DFT results

formula & system & theory & remark & result \\
\hline
Gd-doped polar orthorhombic HfO2 (Pca2₁) with Gd on 12.5% of cation sites and charge-compensating vacancies on 3.12% of O sites & (001) film at 0% biaxial strain, one quasi-random Hf28Gd4O62 cell & DFT (LDA) & not checked against measurements; 4f levels left out & calculated electronic band gap (counting any defect levels) 3.81 eV \\
Sr-doped polar orthorhombic ZrO2 (Pca2₁) with Sr on 6.25% of cation sites and charge-compensating vacancies on 3.12% of O sites & (111) film at 0% biaxial strain, one quasi-random Zr30Sr2O62 cell & HSE06 on r2SCAN+rVV10 geometries & not checked against measurements & calculated electronic band gap (counting any defect levels) 5.04 eV \\
neutral Ar atom interacting with a neutral Ca atom in vacuum & lowest electronic state found, relative to the separate atoms & scalar-relativistic CCSD(T) & not checked against measurements & interatomic potential energy U(r) at r = 0.5 Å 836.8 eV; interatomic potential energy U(r) at r = 0.6 Å 513.0 eV; interatomic potential energy U(r) at r = 0.7 Å 335.0 eV; interatomic potential energy U(r) at r = 0.8 Å 216.5 eV; interatomic potential energy U(r) at r = 0.9 Å 140.2 eV; interatomic potential energy U(r) at r = 1 Å 94.61 eV \\
reaction TiCpCl3* + H* → TiCl3* + CpH* on N/Ti-terminated TiN(100) & - & harmonic transition-state theory on rev-vdW-DF2 & this method missed its lab check on barriers; the saddle is only one stage's, and another may be higher; a lower minimum lies just before the saddle; DFT didn't follow the whole path & log10 of the forward rate constant in site⁻¹ s⁻¹ at 200 °C and unit coverages 11.6; log10 of the forward rate constant in site⁻¹ s⁻¹ at 300 °C and unit coverages 11.6; log10 of the forward rate constant in site⁻¹ s⁻¹ at 400 °C and unit coverages 11.7 \\